{"compound": "Ag2VO(P2O7)", "space_group": "P2_1/c, #14", "system": "(100) surface, O (out of AgO) termination above Ag (out of AgO) and OP", "method": "r²SCAN+U", "γ_surf [J/m²]": 0.55}
{"compound": "TiO2 (titania)", "space_group": "P4_2/mnm, #136", "system": "interstitial zirconium (Zr_{i}) diffusion, rutile, q = +4", "method": "r2SCAN", "remark": "In r2SCAN a form with the displaced host atom further from the guest, or the host further rearranged, lies up to 0.5 eV below the lowest compact form", "migration barrier along [0 0 1] [eV]": 1.41, "upper limit of the migration energy for three-dimensional diffusion [eV]": 1.54}
{"compound": "B19 TiPd", "space_group": "Pmma, #51", "system": "(001) surface, Pd termination above Ti", "method": "r2SCAN", "vacuum work function [eV]": 4.42}
{"compound": "C5H3ClCuN2O2", "space_group": "Pc, #7", "method": "r²SCAN+rVV10", "energy cost of exfoliation per unit area (ΔE_exf) [meV Å⁻²]": 18.8, "exfoliation energy per atom [meV/atom]": 21, "single-layer ionisation potential [eV]": 6.36, "electron affinity E_EA of the free-standing monolayer [eV]": 4.75}